Calculated properties

[r²SCAN] As4B2In3Sb (No. 44), under uniaxial strain of -2.4% in the [100] direction (remark: doubtful): E_strain = 2.412 meV per atom
[r²SCAN] B2Fe5Ti (No. 71) (remark: doubtful): magnetic moment per atom = 1.35 μB per atom
[PBEsol+SOC] Cl6Cs2Np (No. 225): magnetic moment per atom = 0.30 μB per atom
[BLYP+D3] Mg4CdHgSe6 (P1): me* = 0.17 m₀
[PET-OMat-S (machine-learned potential)] CrGa3 (No. 139) (remark: not the ground state): minimum optical phonon frequency ω_min at the Γ point (imaginary modes negative) = 68.81 cm⁻¹
[r²SCAN+rVV10] C30H18 (No. 14): calculated min. direct gap = 2.741 eV
[r²SCAN] C3HfNTa4 (No. 8), under uniaxial strain of +1% in the [100] direction: volume per atom = 12.4 Å³/atom
[PET-OMat-S (machine-learned potential)] Co4GeV (No. 26) (remark: doubtful: the cells may differ in a second way, such as a distortion that only some of them made, so their differences needn't come from the stated change): volume per atom = 11.3 Å³/atom
[GGA-PBEsol] B2CPu (No. 166), +4.5% (10-10) biaxial strain, out-of-plane dimension fixed: average nearest-neighbor distance ⟨dNN⟩ = 1.762 Å, minimum distance from B to its nearest neighbors = 1.496 Å, distance from B to its farthest first-shell neighbor = 1.524 Å
[HSEsol+SOC] Cu2ZnGeS2Te2 (C2), -1.2% biaxial strain in the (001) plane: calculated bandgap = 0.96 eV
[LDA] Li2CdGe (Fm-3m): average DOS within approximately ±0.2 eV of the Fermi level = 0.309 states/eV per atom, average vF = 9.134 10⁵ m/s, G_VRH = 28.52 GPa, E_VRH = 73.22 GPa, C11 = 69.19 GPa, C12 = 49.91 GPa
[r²SCAN+D3(BJ)] C24H16 (No. 4), under 4 GPa (remark: without LO-TO splitting): highest-frequency Γ mode without LO–TO splitting = 3259 cm⁻¹